Calculated properties

Calculations on the band of the Si-O stretch of OH bonded to Si (mixed with the Si-O stretch of O bonded to Hf and Si; 2 modes per cell) at the reacting site after the step O-H* + O-Hf(C5H5)(NMe2)2* → (O)2Hf(C5H5)(NMe2)* + HNMe2 (earlier: HfCp(NMe2)3 binds at O-H and loses NMe2 as HNMe2) on amorphous SiO2 with 4.1 OH/nm² (1.5 nm² supercell) with r²SCAN+rVV10 (remark: such values missed their lab check in r2SCAN+rVV10; one small patch, and a learned potential made the glass; the product may have lower forms) yield a harmonic freq. (intensity-weighted avg.) of 974 cm-1 and a harmonic frequency with H replaced by D of 973 cm-1.